Simulation summary

TaNb2N3 [P-6m2], temperature: 300; a constant relaxation time in r2SCAN with spin-orbit coupling; undoped Seebeck coefficient at 300 K: 13 uV/K